Calculations on TiSe3 (P21/m) (temperature: 600) with scattering in proportion to the density of states in r2SCAN with spin-orbit coupling yield a Seebeck coefficient S at 600 K and zero doping for a scattering rate proportional to the density of states of 26 uV/K. Calculations on Y2SiCl2 (P-3m1, trigonal) with Boltzmann transport with scattering in proportion to the density of states (r2SCAN's bands fitted to HSE06's, with spin-orbit coupling) yield a Seebeck coefficient S at 600 K and zero doping for a scattering rate proportional to the density of states of -262 uV/K, a Seebeck coefficient α with DOS-proportional scattering at an n-type carrier density of 10²⁰ cm⁻³ and 600 K of -148 uV/K and a Seebeck coefficient α at 600 K for 10²⁰ cm⁻³ hole doping with relaxation time τ ∝ 1/DOS of 208 uV/K. With scattering in proportion to the density of states in r2SCAN with spin-orbit coupling, we obtain for palladium(II) bromide (Pnnm, orthorhombic) (temperature: 600) a Seebeck coefficient S at 600 K and zero doping for a scattering rate proportional to the density of states of 352 uV/K.